Calculated properties

Calculations on the V_Si–V_C center in 3C-SiC (3C polytype, charge 0, spin 1, about C3v symmetry, nucleus: C with 4 Si at 1.88 to 1.91 Å, 2.98 Å from the atom with the most spin, mean of 3 alike) with HSE06 yield a smallest-magnitude principal component of the carbon-13 HFC tensor of 3.87 MHz, a principal ¹³C hyperfine coupling constant of intermediate magnitude of 3.93 MHz, a ¹³C hyperfine principal value A_zz (largest in magnitude) of 8.06 MHz and a core contribution to A_iso(¹³C) of -1.30 MHz.